Calculated properties

Crystal & Case & Theory & Remark & Bond length N-H [Å] & Shortest bond length N-Si [Å] & Longest bond length N-Si [Å] & Bond length N-Hf (to the adsorbate) [Å] \\
\hline
amorphous Si3N4 terminated with 4.3 F and 4.3 NH per nm² & surface N atom (bonded to H and 2 Si, and to Hf of the adsorbate; 0.7 Å below the adsorbate-free surface's top heavy atom) beside intact adsorbed Hf(NMe2)4, coverage 0.86 per nm² & r2SCAN+rVV10 & one small patch, and a learned potential made the glass; the surface is metastable, as it has a lower form & 1.03 & 1.75 & 1.82 & 2.37 \\